formula	case	functional	remark	domain wall width (2ξ, tanh profile) [angstrom]
180-degree domain wall lying in the (110) plane of tetragonal PbTiO3	-1% biaxial strain, ⊥ P_s	r²SCAN+rVV10	this method missed its lab check	2.5
180° domain wall lying on (11-20) in R3c LiNbO3	Y domain wall, ε_xx = ε_yy = +3% with z along the polar axis	r²SCAN+rVV10	-	2.7